crystal  space group  method  remark  B/G  longitudinal wave velocity [km s⁻¹]  transverse sound velocity [km s⁻¹]  mean acoustic wave velocity [km s⁻¹]  Debye temperature θ_D [K]  minimum lattice thermal conductivity [W/mK]
CaSiF6  R-3  r2SCAN meta-GGA  -  0.59  3.70  2.66  2.88  360  0.89
BaReH9  No. 63  r2SCAN meta-GGA  -  1.92  3.40  1.88  2.10  287  0.84
Mg2Pd4CuSb  No. 166  r2SCAN meta-GGA  metallic, and in good metals electrons carry most of the heat  4.48  4.33  1.79  2.03  242  0.70
CaRh2O4  No. 227  r2SCAN meta-GGA  -  5.84  6.03  2.25  2.56  328  1.1
Ti2IrPdCu2Ga2  No. 115  r2SCAN meta-GGA  metallic, and in good metals electrons carry most of the heat  5.57  4.74  1.80  2.04  252  0.80
Lu2Ir2O7  No. 227  r2SCAN meta-GGA  metallic, and in good metals electrons carry most of the heat  2.32  5.68  2.97  3.32  437  1.3
Sb2TeS2  No. 166  r2SCAN+rVV10  -  1.71  3.39  1.94  2.16  214  0.45
Ag2NiCr3Se8  R-3m  r2SCAN meta-GGA  metallic, and in good metals electrons carry most of the heat  4.27  4.03  1.71  1.93  207  0.54